Simulation summary

r2SCAN meta-GGA predicts that orthorhombic FeCoPtNi [Pmmm] (remark: doubtful: it includes the strain energy of another functional's geometry) has a formation enthalpy of -0.22 eV per atom.

PET-OMat-S (machine-learned potential) predicts that orthorhombic LaNbN2Br2 [Pmm2] (remark: doubtful: it includes the strain energy of another functional's geometry) has a formation enthalpy of -1.32 eV per atom.

DFT-LDA predicts that rhombohedral NbTi3C4 [R-3m] has a formation enthalpy of -0.87 eV per atom.

MS2 gives monoclinic InAl4Sb5 [Cm] (remark: doubtful: it includes the strain energy of another functional's geometry) a formation enthalpy of -0.19 eV per atom.